Calculated properties

r²SCAN+rVV10 on rev-vdW-DF2 geometries gives an ordered monolayer of the phosphonic acid C6H2F5O3P (R-PO(OH)2 → RPO3H* + ½ H2, R = pentafluorophenyl) on bare Ir(111) substrate (3.14 molecules per nm², 2 per cell) (remark: not checked against measurements; a thicker slab probably binds a little more strongly) a reaction energy per molecule (from the uncoated surface and the gas, negative if favourable) of -1.94 eV.

B2GP-PLYP-D3(BJ)//ωB97X-D3(BJ) predicts that the gas-phase dissociative electron attachment e⁻ + Cu(acac)(thf) → Cu(thf) + acac⁻ (acac: acetylacetonato, thf: tetrahydrofuran) (remark: not checked against measurements) has a thermochemical threshold energy at 0 K of 1.35 eV.

RPBE on r²SCAN geometries gives tin replacing titanium in Ti$_2$AlN (titanium aluminum nitride) (space group P6$_3$/mmc) (remark: not checked against measurements) a solution energy (against bulk Sn and bulk Ti) of 3.76 eV.

ωB97M-V/SMD//B3LYP-D4 predicts that the second transition state in the aqueous cleavage of the Zr-O bond of Zr(OSiH3)2(OH)-OSiH3 (a cluster model of a silicate of Zr) by H3PO4 (3 further explicit waters, etchant at 1 mol/L, a path on which the metal first binds the new group; at this point: H transfer) has a Zr-O Wiberg bond order (bond to the leaving group) of 0.40, an intrinsic atomic orbital charge on the central Zr of 1.76 e and an intrinsic atomic orbital charge on the leaving O of -0.93 e.

r2SCAN gives a three-Ga-backed As dangling-bond trap near the HfO$_2$-on-GaAs(110) interface (1.3 Å into the GaAs from interface 1, the upper (110) face of GaAs against HfO2, total charge +1, reaction: As-H + H on an anion → bare As + H2) (remark: one path at one site in one model; HSE06 and r2SCAN have different tops; not checked against measurements) a forward barrier of 1.54 eV.

r²SCAN ΔSCF on r²SCAN+rVV10 geometries gives a C atom (bonded to 3 H and C; one of 3 alike) of intact adsorbed AlEt3 on Si(100)-(2×1), with one F on each dimer atom (coverage 0.85 per nm²) (remark: not checked against measurements; at best metastable, as a reacted form is lower) a core-level C 1s binding-energy shift (relative to C bonded to 3 H and C in gaseous AlEt3) of -0.97 eV, an initial-state part of the C 1s shift (relative to C bonded to 3 H and C in gaseous AlEt3) of 0.20 eV and a final-state (screening) part of the C 1s shift (relative to C bonded to 3 H and C in gaseous AlEt3) of -1.17 eV.

CCSD(T) with a fixed core hole on r²SCAN+rVV10 geometries gives an Al atom (bonded to 3 H and N) of gaseous trihydrido(trimethylamine)aluminium (AlH3(NMe3)) (isolated molecule) (remark: its lab check passed, but lacked some of these elements) a core-level Al 2p3/2 binding-energy shift (relative to Al bonded to 3 Cl in gaseous AlCl3) of -4.11 eV.

HSE06 predicts that V_Si near the interface of a pseudomorphic Si$_{0.5}$Ge$_{0.5}$ epilayer on Si(001) (7.5 Å into the Si from interface 1, at a site bonded to 4 Si) (remark: one site in one model; this method missed its lab check) has a vertical level above valence band of Si0.5Ge0.5 (charge 0 to -1) of 0.45 eV, a relaxation energy after the vertical transition (charge 0 to -1) of 0.23 eV, a vertical level above valence band of Si0.5Ge0.5 (charge -1 to 0) of 0.07 eV, a relaxation energy after the vertical transition (charge -1 to 0) of 0.15 eV and a mass-weighted displacement ΔQ between the charge states (0/-1) of 3.6 amu^½ Å.

HISS gives a substitutional chlorine impurity (Cl_O) in amorphous In-Ga-Zn-O of composition In:Ga:Zn = 1:2:1 (remark: a learned potential made the glass; not checked against measurements; a lower hop is often missed; one hop doesn't show how mobile it is) a standard deviation over sites of the lowest single-hop barrier (charge +1, Cl moves to another place) of 0.37 eV.

r²SCAN ΔSCF on r²SCAN+rVV10 geometries gives a surface Co atom (bonded to 9 Co, and to I of the adsorbate; 0.1 Å above the adsorbate-free surface's top heavy atom; one of 2 alike) beside intact adsorbed EtI on adsorbate-free Co(0001) (coverage 1.19 per nm²) (remark: its lab check passed, but had no case like this; at best metastable, as a reacted form is lower; about the mean of a spin-split line) a core-level Co 2p3/2 binding-energy shift (relative to the substrate's own line) of -0.14 eV, an initial-state part of the Co 2p3/2 shift (relative to the substrate's own line) of -0.20 eV and a final-state (screening) part of the Co 2p3/2 shift (relative to the substrate's own line) of 0.06 eV.

LC-ωPBE-D3(BJ)/SMD//B3LYP-D4 gives the aqueous Ge(OH)$_3$-OGe(OH)$_3$ + HF reaction (Ge–O cleavage, GeO$_2$ cluster model) (no further explicit waters, etchant at 1 mol/L, associative path) (remark: this method missed its lab check) a Gibbs energy of the reactant complex relative to the separated reactants (25 °C) of 0.8 kJ/mol, a Gibbs energy of the first transition state relative to the separated reactants (Ge-F forms and H transfer, 25 °C) of 56.4 kJ/mol, a Gibbs energy of the intermediate relative to the separated reactants (adduct, 25 °C) of -6.2 kJ/mol, a Gibbs energy of the second transition state relative to the separated reactants (Ge-O breaks and H transfer, 25 °C) of 64.6 kJ/mol and a Gibbs energy of the product complex relative to the separated reactants (25 °C) of -0.7 kJ/mol.

transition-state theory on HSE06-D3(BJ)//r²SCAN+rVV10 with a CCSD(T) cluster correction predicts that the reaction O-H* + O-BH2* → (O)2BH* + H2 (later ligand exchange; following O-H* + BH3 → O-BH2* + H2; the grafted B is bonded to one O and one OH of the surface) on amorphous SiO2 with 4.1 OH per nm² (1.45 nm² cell) (remark: r2SCAN+rVV10 missed its lab check on barriers; one patch of a glass that a learned potential made) has a log10 of the rate constant of crossing the barrier in s⁻¹ (100 °C) of -2.2, a log10 of the rate constant of crossing the barrier in s⁻¹ (200 °C) of 1.0, a log10 of the rate constant of crossing the barrier in s⁻¹ (300 °C) of 3.1 and a log10 of the rate constant of crossing the barrier in s⁻¹ (400 °C) of 4.5.

B3LYP-D4/C-PCM with 12 explicit outer waters gives the [Cu(C$_5$H$_{10}$NO$_2$S)(H$_2$O)$_3$]⁺ cation in water (octahedral, doublet, ligand bound by 1 amine N, 1 carboxyl O and 1 thioether S; ligand, in any protonation state: L-methioninate) a mean bond length from Cu to the ligand's carboxyl O of 1.987 Å, a mean bond length from Cu to the ligand's amine N of 2.005 Å, a mean bond length from Cu to the ligand's thioether S of 2.823 Å, a mean bond length from Cu to water of 2.170 Å, a number of hydrogen bonds donated to the outer waters of 6 and a number of hydrogen bonds accepted from the outer waters of 5.

RPBE-D3//r²SCAN+rVV10 predicts that CF2 adsorbed on GaAs(110), with one OH on each top Ga and one H on each top As (coverage 0.74 per nm², reacted: CHOF2 (with OH from the surface, on Ga)) (remark: not checked against measurements; the surface is metastable, as it has a lower form; other products may be lower) has a reactive adsorption energy from the gas (negative if exothermic) of -2.04 eV.

PBEsol on HSE06 geometries gives an O vacancy (charge 0; 2.0 Å into the amorphous SiO2 from the interface; nearest its centre are Si at 1.4 Å, Si at 1.6 Å and O at 2.3 Å) in a stack of monoclinic HfO2(001) on amorphous SiO2 (remark: atoms' shifts narrowly missed their lab check; one small model of the interface) an initial-state Si 2p binding-energy shift caused by the defect (one atom 1.4 Å from the defect's centre) of -0.49 eV, an initial-state Si 2p binding-energy shift caused by the defect (one atom 1.6 Å from the defect's centre) of -0.49 eV, an initial-state O 1s binding-energy shift caused by the defect (one atom 2.3 Å from the defect's centre, the lower in value of 2 sorts there) of -0.49 eV, an initial-state O 1s binding-energy shift caused by the defect (one atom 2.3 Å from the defect's centre, the higher in value of 2 sorts there) of -0.37 eV, an initial-state O 1s binding-energy shift caused by the defect (one atom 2.4 Å from the defect's centre) of -0.14 eV and an initial-state O 1s binding-energy shift caused by the defect (one atom 2.6 Å from the defect's centre, the lower in value of 2 sorts there) of -0.15 eV.

DD-PBE0 on HSE06 geometries predicts that Mo on In's site in bixbyite In2O3 (space group Ia-3) (charge +1, spin 1, on the In site with 6 O at a mean 2.19 Å, about C2 symmetry, nucleus: In with 6 O at 2.13 to 2.28 Å, 3.85 Å from the atom with the most spin, mean of 2 alike) has a quadrupole coupling eQVzz/h of ¹¹⁵In of 178 MHz and a net spin on the atom (in its Voronoi cell) of 0.003 electrons.